Calculated properties

We ran DFT-PBEsol on V_Ca⁰ in tetragonal LiCaN (#131) (calculated in a cell of 24 atoms) and found that its largest spin moment on one atom is 0.313 μB. When rhombohedral Ir2Co5 (#166) is calculated with DFT-PBEsol, the volume is 11.8 Å³/atom. We ran DFT (r2SCAN) on Zr substituting for Co in Heusler MnCo2Si (Fm-3m) (1 in 16) and found that its lattice constant a is 5.668 Å, its mean distance from the doped site to its 8 nearest neighbours is 2.605 Å and its change in volume per atom is 4.556 %. We ran hybrid DFT (HSE06) on orthorhombic Cs2GeF2Br2Cl2 (#69) (remark: doubtful: the cell and its end members may not have kept one structure) and found that its energy of mixing from Cs2GeF2Cl4 and Cs2GeF2Br4 in the I4/mmm structure is 1.981 meV/atom.